Compound  Space group  Case  Theory  Remark  Isotropic ¹¹B hyperfine coupling a [MHz]  Axial ¹¹B hyperfine coupling b (A∥ = a + 2b) [MHz]
BN  F-43m  Ni on B's site, charge 0, spin 3/2, about Td symmetry, nucleus: B with 4 N at 1.55 to 1.56 Å, 5.12 Å from the atom with the most spin, mean of 12 alike  r2SCAN on HSE06 geometries  in a test radical the isotropic part was over 25% off the all-electron value  0.27  0.22